Computed values

## single Zn atom on free-standing ML 1T-HfS$_2$ with a top-bottom S vacancy pair at the shortest possible separation, transition-state structure for through-plane migration across the sheet
r2SCAN+rVV10 results
remark: the spin state depends on the k-mesh
Hirshfeld spin moment of Zn: 0.10 μB
N↑ − N↓: 0 μB